crystal, space group, system, method, remark, result
MnSe, P-3m1, "+2% biaxial strain in the (0001) plane, other dimensions held", r2SCAN+rVV10, -, maximum site-projected spin moment 4.323 μB; median of the energy distribution of optical transitions 5.271 eV; strain energy per atom 7.007 meV atom⁻¹; mean biaxial stress (tension positive) 2.160 GPa
Pd₂PtZn₂O₈, "C2/m, no. 12", -, TASK, -, photon energy at which the absorption coefficient reaches 10 μm⁻¹ 2.100 eV; reflectivity at 589 nm 29.33 %; 589 nm refractive index 3.288; extinction coefficient at 589 nm 0.474; 193 nm refractive index 1.193; extinction coefficient at 193 nm 1.792
CaAsS₃, "R-3, no. 148", on the lattice of CaPS3, r2SCAN+rVV10, -, computed E_g 2.32 eV
Fe₃Ir₂PdNi₆, "Pmm2, no. 25", on the lattice of Fe3Co2PdNi6, DFT-r2SCAN, -, magnetization M 1.21 μB/atom
CrMoP₂, "P-6m2, no. 187", P-6m2 order with 19% unlike pairs, HSEsol, -, computed E_g 0.00 eV
InB₃NP₃, "Pm, no. 6", -, DFT (LDA), doubtful: it includes the strain energy of another functional's geometry, formation energy from the elements -0.07 eV per atom
SnSeO₅, "C2/c, no. 15", -, DFT-PBEsol, -, V/N 14.4 Å³ per atom
Cs2UO2Cl4, C2/m, +0.75% biaxial strain in the (001) plane, r2SCAN+D4, -, strain energy per atom 0.252 meV atom⁻¹; mean biaxial stress (tension positive) 0.180 GPa
KTcCl₆, "R-3m, no. 166", -, PET-MAD-S 1.6 (machine-learned potential), -, V/N 25.9 Å³ per atom
1T-ZrTe2, P-3m1, -1% uniaxial strain along [11-20], r2SCAN+D3(BJ), -, V/N 30.5 Å³ per atom
Ba2NiO2F2, I4/mmm, -, AM05+U, "doubtful: the run may have ended in a false, metastable or unconverged electronic or spin state", magnetization M 0.11 μB/atom
Mg5PrY2, I4/mmm, at 4.5 GPa, DFT-PBEsol, -, V/N 23.4 Å³ per atom